Simulation summary

r²SCAN predicts that φ-AgIn₂ (uniaxial strain ε = -0.75% along [001]) has a crystal density of 8.344 g/cm³, a nearest-neighbor distance averaged over all atoms of 2.924 angstrom, a maximum first-shell Ag–neighbour separation r_max of 2.963 angstrom and a mean transverse strain ε_trans of 0.255 %.

GGA-PBEsol gives Fe₃Sn in P6₃/mmc a crystal density of 9.016 g/cm³, a nearest-neighbor distance averaged over all atoms of 2.499 angstrom, a cell length a of 5.351 angstrom, a unit-cell parameter c of 4.252 angstrom and an average distance from the Fe site to its 12 nearest neighbors of 2.640 angstrom. Experiment gives it a = 5.46, c = 4.36 Å (D0_19, phase stable 760-900 C).

GGA-PBEsol predicts that tetragonal ZrOS in P4/nmm has a crystal density of 5.743 g/cm³, a nearest-neighbor distance averaged over all atoms of 2.356 angstrom, a cell length a of 3.568 angstrom, a unit-cell parameter c of 6.327 angstrom and an average distance from the Zr site to its 4 nearest neighbors of 2.175 angstrom. Experimentally, ZrOS (phase not stated) has a density of 4.87 g/cm³.

r²SCAN predicts that PbZn₆S₇ in R3m has a crystal density of 4.609 g/cm³, a nearest-neighbor distance averaged over all atoms of 2.365 angstrom, a cell length a of 3.844 angstrom, a unit-cell parameter c of 69.61 angstrom and an average distance from the Pb site to its 4 nearest neighbors of 2.811 angstrom.